Calculated properties

r²SCAN+rVV10 predicts that strontium ruthenium iron oxide (SrRuFeO6) [P312] has a calculated energy band gap of 0.26 eV.
HSEsol gives the (10-10) face of Sc4Rh2NiGa intermetallic [R-3m] (d_slab = 6.5 Å) a calculated energy band gap of 0.00 eV.
PBEsol predicts that a Ti4AlC2S(11-20) slab [P-6m2] (d_slab = 7.8 Å) has a calculated energy band gap of 0.00 eV.
HSE06 predicts that a (100) surface slab of Mo2RuNi intermetallic (~8 Å slab cut parallel to {110} of the tetragonal parent structure, with Ag occupying the outermost Ni sites) has a calculated energy band gap of 0.00 eV.
SOGGA11-X gives Sr2SnSb2 [Cmc21] a calculated energy band gap of 1.64 eV.
HSE06 gives RuPt2Al4 intermetallic [R-3m] a calculated energy band gap of 0.00 eV.
HSE06 gives V2Pd [P4/nmm] a calculated energy band gap of 0.00 eV.
r²SCAN+SOC gives lanthanum zinc gallium germanide (LaZn2GaGe) [Imm2] a calculated energy band gap of 0.00 eV.
PBEsol gives the (11-20) face of Co2AgCu intermetallic [R3m] (d_slab = 7.8 Å) a calculated energy band gap of 0.00 eV.
mBEEF predicts that AgCu2 intermetallic [I4/mmm] has a calculated energy band gap of 0.00 eV.
sX-LDA gives a (110) film of AgBSe2 (about 8 Å thick (on the ordered crystal's own axes)) a calculated energy band gap of 2.27 eV.
r2SCAN gives the (100) surface of MgPt5Al2 [I4/mmm] (10.0 Å film) a calculated energy band gap of 0.00 eV.